DFT results

amorphous SiO2 with 4.1 OH per nm², Mo(C6H6)2 adsorbed on a full inhibitor layer of (dimethylamino)trimethylsilane (bound by SiMe3(NMe2) + H* → SiC3H9* + C2H7N; 2.8 per nm²), less one molecule per cell,, 1.45 nm² cell by rev-vdW-DF2//r2SCAN+rVV10 (remark: not checked against measurements; a structure isn't fully relaxed; one patch of a glass that a learned potential made; the slab has a lower form) => molecular ΔE_ads (negative for binding) -0.64 eV
amorphous InGaZnO4 of low density (5.24 g/cm³), O atom (bonded to 1 In, 1 Ga and 2 Zn; to 1 In, 1 Ga and 1 Zn without the defect; 3.09 Å from the defect) at interstitial H (charge -1; as a hydroxyl; nearest metals Ga at 2.4 Å, Zn at 2.8 Å, In at 2.9 Å, Ga at 3.0 Å and Ga at 3.2 Å) by r²SCAN (remark: not checked against measurements; a learned potential made the glass; it may ionize in a larger cell; metals trap two of the electrons, and in HSE06 such forms are almost never as stable as charge +1; includes a lasting rearrangement of the glass; without the cell's charged background, about 0.2 eV higher per unit of positive charge; with the core hole its sign may differ) => O 1s XPS binding energy shift (initial-state approximation) referenced to the mean of all O sites in the defect-free film 0.05 eV, initial-state oxygen 1s core-electron binding energy minus that of the same atom without the defect 0.20 eV
gas-phase reaction cyclo[C(CH3)(SiI3)CHCHCHCH] → cyclo[C(CH3)(SiI2)CHCHCHCH] + I by a collision-limit estimate on r2SCAN-D4//PBE0-D3(BJ) with Lindemann falloff (remark: not checked against measurements) => log k upper limit (base 10, k in s⁻¹) at 300 °C and 100 Pa N2 -7.2
RhCl(PF3)2* → RhCl(PF3)* + PF3* on Rh(111) precovered with 10.2 Si atoms/nm², in-plane cell area 1.57 nm² by harmonic transition-state theory on rev-vdW-DF2 (remark: this method missed its lab check on clean surfaces' barriers; an adsorbed state may be short-lived; it may split as it lands; the surface itself rearranges; only an estimate, as no saddle converged; may be too fast, as any rise to the separated fragments isn't counted) => log10 of the forward rate constant in s⁻¹ at 200 °C 6.6, log10 of the forward rate constant in s⁻¹ at 300 °C 7.6, log10 of the forward rate constant in s⁻¹ at 400 °C 8.2
free-standing (011) slab of antipolar orthorhombic (Pbca) HfO2 with 5 cation layers, pristine surface, indexed using lattice parameters 10.0, 5.2 and 5.0 Å by r2SCAN+rVV10 (remark: not checked against measurements; it may have no barrier to the lower form; only metastable; the k-mesh can miss a band edge) => χ (bulk CBM, two-surface average) 2.17 eV
a-In-Ga-O (cation ratio In:Ga = 3:1), metal atom (of those within 4 Å) whose 1s level changes most at an O vacancy (charge +2) by LAK on r2SCAN geometries (remark: such values missed their lab check; a learned potential made the glass; some sites include a lasting rearrangement of the glass) => mean absolute ⁷¹Ga quadrupolar coupling constant C_Q over 4 sites where that atom is Ga 22.2 MHz, minimum absolute ⁷¹Ga quadrupolar coupling constant C_Q among 4 sites where that atom is Ga 10.4 MHz, maximum absolute ⁷¹Ga quadrupolar coupling constant C_Q among 4 sites where that atom is Ga 30.7 MHz, 1σ spread in the absolute ⁷¹Ga quadrupole coupling constant C_Q across 4 sites where the atom is Ga 9.4 MHz
diamond cubic Si (Fd-3m), interstitial Pt, charge +1, spin 1/2, about C2h symmetry, nucleus: Si with 4 Si at 2.32 to 2.60 Å and 1 Pt at 2.41 Å, 2.6 Å from the atom with the most spin, mean of 4 alike by HSE (remark: probably depends on the cell's size) => Voronoi spin population of the atom 0.027 electrons, net p-electron spin within the atom's projector augmented-wave sphere 0.008 electrons, d contribution to the site's PAW-sphere spin magnetisation 0.003 electrons
reaction of [Ba(H2O)9]²⁺ with HPO4²⁻ in water to give [Ba(HPO4)(H2O)7] and 2 H2O, ligand, in any protonation state: phosphate by r2SCAN-D4/SMD//B3LYP-D4 with 12 explicit outer waters (remark: the same calculation in ωB97M-V/SMD missed its lab check; the method's mean absolute error on like measurements is 1.9 log units) => base-10 logarithm of the binding constant K at 25 °C -1.1
amorphous InGaZnO_x (In/Ga/Zn molar ratio 5/1/3), O atom (of those within 4 Å) whose 1s level changes most at an O vacancy (charge 0) by r²SCAN (remark: such values missed their lab check; a learned potential made the glass; some sites may ionize in a larger cell; some sites aren't minima in HSE06) => average absolute ¹⁷O quadrupole coupling constant C_Q for 15 sites 3.96 MHz, ¹⁷O C_Q magnitude (min of 15 sites) 1.86 MHz, upper end of the range of ¹⁷O C_Q magnitudes across 15 sites 6.33 MHz, 1σ variation over 15 sites in the unsigned ¹⁷O NMR quadrupolar coupling C_Q 1.19 MHz
clean Ru(0001) surface, reaction Ru(tmm)(CO)3 → Ru(tmm)(CO)3* (between the inhibitors; Ru(tmm)(CO)3 = tricarbonyl(trimethylenemethane)ruthenium) at a full inhibitor layer of thiophene (bound by thiophene → C4H4S*; 2.5 per nm²), less one molecule per cell,, supercell area of 1.57 nm² by optB88-vdW//r2SCAN+rVV10 (remark: not checked against measurements; the top may be a constrained point on the way into the layer) => transition-state energy referenced to the reactants at infinite separation -0.35 eV, ΔE‡ (from the adsorbed state) 0.51 eV
RuAl(110) (clean surface), Ru atom (bonded to 7 C, and to 2 Al of the surface) of intact adsorbed tricarbonyl(2,3-dimethylbutadiene)ruthenium, adsorbate coverage of 1.00 per nm² by r2SCAN on r2SCAN+rVV10 geometries (remark: at best metastable, as a reacted form is lower) => Bader effective charge of ruthenium in the ground state 0.24 e, Bader charge of Ru with the core hole (hole charge included) -0.04 e, Bader electrons gained by the adsorbate upon core-hole creation (overestimates the charge transfer) 0.91
ZnP2 (P41212) by r2SCAN+rVV10//rev-vdW-DF2 (remark: not checked against measurements) => formation free energy at 200 °C with harmonic phonons, referenced to solid Zn and black phosphorus -0.292 eV per atom, formation free energy at 300 °C with harmonic phonons, referenced to solid Zn and black phosphorus -0.288 eV per atom, formation free energy at 400 °C with harmonic phonons, referenced to solid Zn and black phosphorus -0.283 eV per atom
gaseous NbCl4(NHMe), name: tetrachloro(methylamido)niobium by ωB97M-V//ωB97X-D3(BJ) => change in anion energy upon geometry optimization from the neutral structure -0.38 eV
hydroxylated wurtzite ZnO(0001), with 5.6 bridging OH per nm², surface Zn atom (bonded to 3 O, and to C of the adsorbate; 1.1 Å below the adsorbate-free surface's top heavy atom) beside reacted GaMe3 (split into C2H6Ga (on O) and CH3 (on Zn)), coverage 0.92 per nm² by HSE06 ΔSCF on r2SCAN+rVV10 geometries (remark: its lab check passed, but had no case like this; the slab has an unscreened polarization field; the slab's own field lowers the top's lines by roughly 0.2 eV against the substrate's; other products may be lower) => Zn 2p3/2 CLS relative to the substrate component -0.32 eV
amorphous In-Ga-Zn oxide (In:Ga:Zn = 2:1:1), Ga atom (bonded to 4 O at 1.79 to 1.92 Å), defect-free, quenched sample 2 by HSE06 on r2SCAN geometries (remark: such values missed their lab check; a learned potential made the glass) => ⁷¹Ga NMR quadrupolar coupling parameter C_Q 20.3 MHz
IrAl(110), Al/Ir-terminated: cyclo[CCCH2CHCHCHCHCH2]* → cyclo[CCCH2CHCHCHCHCH]* + H* by rev-vdW-DF2 (remark: this method missed its lab check) => transition-state energy relative to the adsorbed reactant 1.67 eV
clean W(110) surface, reaction Ru(tmm)(CO)3 → C7H5O3Ru* + H* (by C-H scission; Ru(tmm)(CO)3 = tricarbonyl(trimethylenemethane)ruthenium) at a full inhibitor layer of ethanol (bound by EtOH → C2H5O* + ½ H2; 6.7 per nm²), supercell area of 1.48 nm² by optB88-vdW//r2SCAN+rVV10 (remark: not checked against measurements; the inhibitors move aside, over an unknown barrier) => ΔE_r for forming the adsorbed products from the non-interacting reactants 1.65 eV
*CCHCHCHC + *O → *CCHCHCC + *OH on Mo(110) by harmonic transition-state theory on rev-vdW-DF2 (remark: this method missed its lab check on barriers) => log10(k_f/s⁻¹) at 200 °C, per site at unit coverages -3.6, log10(k_f/s⁻¹) at 300 °C, per site at unit coverages -0.7, log10(k_f/s⁻¹) at 400 °C, per site at unit coverages 1.3, log10 of the reverse rate constant in s⁻¹ at 300 °C, per site at unit coverages 5.4
isolated Ru adatom at a close-packed step edge of Ta(110) by transition-state theory on PBEsol (remark: the same calculation in r2SCAN+rVV10 missed its lab check on barriers) => Γ_hop per path for step descent at 25 °C 7.5e-20 s⁻¹, Γ_hop per path for step descent at 100 °C 1.5e-13 s⁻¹, Γ_hop per path for step descent at 250 °C 2.3e-06 s⁻¹, Γ_hop per path for step descent at 400 °C 0.022 s⁻¹
beta-silicon carbide, V(C)–V(Si) complex, 3C polytype, charge -1, spin 1/2, about Cs symmetry, nucleus: Si with 4 C at 1.88 to 1.89 Å, 4.63 Å from the atom with the most spin, mean of 2 alike by DD-PBE0 on HSE06 geometries => Voronoi spin population of the atom 0.006 electrons
Al atom dissolved interstitially in amorphous Zn2SiO4, q = +1, mean over supercells by r2SCAN+rVV10 on r2SCAN geometries (remark: not checked against measurements; a learned potential made the glass; charge or spin leaves the guest in some cells) => energy barrier to migrate 10 Å from the most stable site 3.75 eV
gas-phase dissociation ZrMeF2⁺ → ZrMeF⁺ + F by ωB97M-V//ωB97X-D3(BJ) (remark: not checked against measurements) => fragmentation energy at 0 K 6.30 eV
gas-phase ion-pair formation e⁻ + ZnMe(NSi2H6) → ZnMe⁺ + NSi2H6⁻ + e⁻ by ωB97M-V//ωB97X-D3(BJ) (remark: not checked against measurements) => thermochemical threshold at 0 K 8.35 eV
bond cleavage in SiH4* giving SiH3* + H* on Si-terminated C54-TiSi2(111) after preadsorption of 8.8 Br atoms nm⁻², A = 1.36 nm² by harmonic transition-state theory on RPBE//rev-vdW-DF2 (remark: the layer has a lower arrangement that the search missed; the barrier may be too high, as the path starts above the reactants' lowest state; the surface itself rearranges; counts from the reactant's rearranged layer; the top may be too high, as its layer is in a higher form than the reactant's; the search may have missed a lower arrangement of the layer; may include a further rebuilding of the surface; the layer is metastable) => log₁₀ of the reaction probability per gas-surface collision at 300 °C, without blocking by the layer -23.4